DFT results

We ran PBEsol on the Si_{As} defect (site 1 of 2) in trigonal Rb3As5O9 (space group P31m, No. 157) (1 in 10) and found that its M_tot per cell is 1 μ_B and its maximum site-projected spin moment is 0.085 μ_B.

We ran PBEsol on SnGeSi4O12 (space group C2) (remark: doubtful: the cell and its end members may not have kept one structure) and found that its ΔE_mix vs. C2 GeSi2O6 and C2 SnSi2O6 is 1.979 meV per atom.

We ran PBE+D3(BJ) on the Si_{Ga} defect (site 3 of 4) in trigonal Ga4Se3S (space group P3m1, No. 156) (1 in 16) and found that its calculated largest Eg near the Fermi energy is 0.765 eV and its calculated energy separation between the highest filled and lowest empty states is 0.000 eV.

When an atomically thin sheet of monoclinic Hf2TiSe6 (space group C2/m, No. 12) (1 layer) is calculated with r²SCAN+rVV10, the valence band maximum below the vacuum level is 5.70 eV.